magnesium metasilicate ilmenite(11-20), thickness t = 4.7 Å
functional: HSE06@PBE
ionization potential (IP): 7.98 eV

rhombohedral Ca2IP(11-20) in R-3m, rhombohedral, thickness t = 4.3 Å
functional: GGA-PBE
ionization potential (IP): 4.00 eV

orthorhombic boron nitride (BN) in Fmm2, orthorhombic, sheet, 5-layer slab
functional: DFT-LDA
ionization potential (IP): 6.17 eV

Br2I4SnZn, sheet
functional: GGA-PBE
ionization potential (IP): 6.29 eV